Computed values

## ZrSi2 (zirconium disilicide) (space group Cmcm), Be_i defect
RPBE on r2SCAN geometries results
remark: not checked against measurements
solution energy (against bulk Be): 0.88 eV

## IrO2 (iridium oxide) (space group P42/mnm), iodine trapped by the oxygen vacancy, I next to 4 Ir and 6 O, including the vacancy's formation, I taken from I2 gas, removed O referred to the pure element
r2SCAN+rVV10 on rescaled r2SCAN geometries results
remark: not checked against measurements
solution energy (without zero-point energy): 7.37 eV
solution energy (with zero-point energy from r2SCAN): 7.41 eV

## Ta4N5 (space group I4/m), W_Ta defect
RPBE on r2SCAN geometries results
remark: not checked against measurements
solution energy (against bulk W and bulk Ta): 2.09 eV

## an extra Ta atom in amorphous Al2O3, charge +4, Fermi level at mid-gap, mean over cells' lowest sites
HSE06 on r2SCAN geometries results
remark: not checked against measurements; a learned potential made the glass
solution energy (against a free Ta atom): -7.01 eV

## Mo3Si (trimolybdenum silicide) (space group Pm-3n), Ni_Si defect, rich limits set by the pure elements or spontaneous vacancies, ignoring other compounds
PBEsol on r2SCAN geometries results
remark: not checked against measurements
solution energy (Mo-rich, Ni from bulk Ni): -0.22 eV
solution energy (Si-rich, Ni from bulk Ni): 1.26 eV

## WN (space group Pm-3m), Sc on W's site, rich limits set by the pure elements or spontaneous vacancies, ignoring other compounds
optB86b-vdW on r2SCAN geometries results
remark: not checked against measurements
solution energy (W-rich, Sc from bulk Sc): -0.74 eV
solution energy (N-rich, Sc from bulk Sc): -1.83 eV

## RhAl (space group Pm-3m), I trapped at a vacancy of Al, I next to 8 Rh and 6 Al, including the vacancy's formation, I taken from HI with release of H2, removed Al referred to the pure element
PBEsol on rescaled r2SCAN geometries results
remark: not checked against measurements
solution energy (without zero-point energy): 6.10 eV
solution energy (with zero-point energy from r2SCAN): 6.11 eV

## Ni2Al3 (space group P-3m1), Ti on Al's site, the lowest of the inequivalent sites
PBEsol on r2SCAN geometries results
remark: not checked against measurements
solution energy (against bulk Ti and bulk Al): 0.69 eV

## amorphous-phase SnO2, one H2O molecule, at one cell's lowest site, centred 1.91 Å from the nearest atom of the undisturbed glass, closest contact H to O 1.34 Å
rev-vdW-DF2 on r2SCAN+rVV10 geometries results
remark: not checked against measurements; a learned potential made the glass; for the intact gas, which may also react with the glass
solution energy (from the free gas, negative if bound): -0.60 eV

## Ti2N (dititanium nitride) (space group P42/mnm), argon trapped by the nitrogen vacancy, Ar next to 6 Ti, including the vacancy's formation, Ar taken from Ar gas, removed N referred to the pure element
PBEsol on rescaled r2SCAN geometries results
remark: not checked against measurements
solution energy (without zero-point energy): 10.96 eV
solution energy (with zero-point energy from r2SCAN): 11.01 eV

## Ta2AlC (space group P63/mmc), Si_Al defect
optB86b-vdW on r2SCAN geometries results
remark: not checked against measurements
solution energy (against bulk Si and bulk Al): 0.18 eV

## amorphous-phase Ta2O5, one triplet O2 molecule, at one cell's lowest site, centred 2.25 Å from the nearest atom of the undisturbed glass, closest contact O to O 2.41 Å
PBE0-D3(BJ) on r2SCAN+rVV10 geometries results
remark: not checked against measurements; a learned potential made the glass; the search can miss sites where the gas takes an electron or reacts
solution energy (from the free gas, negative if bound): 0.56 eV